First-principles data

baddeleyite-type HfO2, (Sn_Hf + Ti_Hf) complex, charge +1, spin 1/2, about C1 symmetry, nucleus: O with 1 Sn at 2.03 Å and 2 Hf at 2.07 to 2.18 Å, 2.8 Å from the atom with the most spin / DD-PBE0 on HSE06 geometries / isotropic ¹⁷O hyperfine coupling a -3.44 MHz / axial ¹⁷O hyperfine coupling b (A∥ = a + 2b) -5.00 MHz / quadrupole coupling eQVzz/h of ¹⁷O -4.18 MHz / net spin on the atom (in its Voronoi cell) 0.026 electrons
alpha-Al2O3, Bi atom occupying an Al lattice site, charge -1, spin 1/2, about C3 symmetry, nucleus: O with 4 Al at 1.88 to 2.00 Å, 2.95 Å from the atom with the most spin, mean of 3 alike / r²SCAN on HSE06 geometries (remark: in a test radical the isotropic part was over 25% off the all-electron value) / isotropic ¹⁷O hyperfine coupling a -58.3 MHz / axial ¹⁷O hyperfine coupling b (A∥ = a + 2b) -5.64 MHz